Calculated properties

[AK13] rhombohedral Pb2Ge2S3Se (R-3m, No. 166) (remark: doubtful): electron band mass = 0.26 mₑ
[r2SCAN] orthorhombic lutetium tantalate (Cmcm, No. 63): electron band mass = 0.54 mₑ
[PBEsol] trigonal TlGeSbCl6 (P312, No. 149): electron band mass = 0.52 mₑ
[mBJ] Al2BP2As (P3m1) (remark: doubtful): electron band mass = 0.40 mₑ
[AM05] trigonal Ba2SF2 (P-3m1, No. 164): electron band mass = 0.77 mₑ
[PBEsol] rhombohedral SnCd2Zn2Te5 (R3m, No. 160): electron band mass = 0.69 mₑ
[vdW-DF3-opt1] tetragonal KHI2 (I4/mcm, No. 140): electron band mass = 0.80 mₑ
[LDA+U] triclinic NiO2F2 (P-1, No. 2) (remark: doubtful): electron band mass = 2.91 mₑ
[r2SCAN] LiTiRhGe (F-43m): electron band mass = 0.79 mₑ
[GLLB-SC] B6As5N (P31m): electron band mass = 0.32 mₑ
[BLYP+D3(BJ)-ATM] Ba2PtH4 (I4/mmm): electron band mass = 0.52 mₑ
[r2SCAN] tetragonal Ca2HfS4 (I4/mmm, No. 139) (remark: doubtful): electron band mass = 0.25 mₑ